Simulation summary

Within PBE0, Cu on Zn's site next to Sn on Zn's site in wurtzite ZnO (space group P63mc) is found to have an ε(2+/+) − Ev of 2.16 eV.
Within r2SCAN+rVV10 with HSE06 band edges, interstitial As in α-GeTe (space group R3m) is found to have an acceptor ionization energy (0/-) of 0.16 eV and an Ec − ε(0/-) of 0.57 eV.
Within r2SCAN, CaRuO₄ (space group Pbcn, no. 60) is found to have a magnetic moment of 0.0 μ_B/atom.
Within r2SCAN with HSE06 band edges, a Li-for-Zn substitution in AgZnVO₄ (space group I-4, no. 82) (remark: further charges may be stable) is found to have a zero-phonon line for electron capture in charge state 0 of 2.73 eV, a dFC (electron capture, initial charge state 0) of 0.59 eV, an average phonon energy for electron capture in charge state 0 of 68 meV, a classical electron capture barrier for charge state 0 of 1.93 eV, a peak emission energy Eem for electron capture at charge 0 (if radiative) of 2.14 eV and an emission FWHM at room temperature for electron capture in charge state 0 of 0.51 eV.